DFT results

At the HSE06 with spin-orbit coupling where it matters, at 300 K level, Li4VO4F (P2_1) (carriers: both) shows a HSE06 electron DOS mass of 22.77 mₑ and a density of states effective mass of holes calculated with the HSE06 hybrid functional of 15.59 mₑ. According to HSE, Sc2SeS2 (Immm) has a computed smallest direct band-gap energy Eg,dir of 2.59 eV, a volumetric mass density of 3.39 g/cm^3 and an energy above the convex hull of competing phases of 17 meV/atom. According to r²SCAN, In2GaAs3 (I-4m2) has a volumetric mass density of 5.47 g/cm^3, an energy above the convex hull of competing phases of 22 meV/atom and a cohesive energy of 3.10 eV/atom. According to r²SCAN, the (2 0 1) surface of B20 PtAl (P2_13) has an E_surf of 1.79 J m-2. At the isotropic Eliashberg theory in PBEsol, with spin-orbit coupling level, LaAuTl2 (I4/mmm) shows a Tc (iso. Eliashberg, w/ SOC) of 4.5 K. At the r²SCAN level, Sr5Ti5O13 (P4/m) (remark: the magnetic order is undecided) shows a maximum magnetic moment on an individual atom of 0.41 Bohr magnetons, a net magnetization of 0.16 T, an abs(P(EF)) of 89 % and an energy change from FM to the most stable non-FM ordering of 2 meV per magnetic atom. At the r²SCAN level, the (001) surface of Pd4Ag3 (Immm) shows an E_surf of 1.39 J m-2. Measurements on PtTe2 (P-3m1) find a density of 10.16 g/cm³ (moncheite). According to r²SCAN+rVV10, PtTe2 (P-3m1) has a volumetric mass density of 9.97 g/cm^3, an energy above the convex hull of competing phases of -80 meV/atom, a cohesive energy of 4.14 eV/atom and a Fermi-level density of states of 0.40 per eV per atom.